{"formula": "NbW2Al", "sg": "Fm-3m", "xc": "SevenNet-l3i5 (machine-learned potential)", "polycrystalline shear modulus in the Voigt-Reuss-Hill approximation [GPa]": 70.41, "Hill-averaged Young's modulus [GPa]": 194.9, "C11 [GPa]": 326.2, "C12 [GPa]": 256.7, "C44 [GPa]": 112.6, "VRH Poisson's ratio": 0.384}
{"formula": "1T-SnSe₂", "case": "under uniaxial strain of -2.25% in the [11̄00] direction, other dimensions fixed", "xc": "PBE+D3(BJ)", "energy difference ΔE with respect to the unstrained lattice [meV/atom]": 4.393, "uniaxial stress (tension positive) [GPa]": -2.469}
{"formula": "α-Si3N4", "sg": "P31c", "case": "+2.4% biaxial strain in the (0001) plane, other dimensions held", "xc": "LDA", "average in-plane stress (tensile positive) [GPa]": 12.62}
{"formula": "Mg2Zn3O5", "sg": "Cm", "case": "+2.4% biaxial strain in the (001) plane", "xc": "r2SCAN", "average electron effective mass [m_e]": 0.27}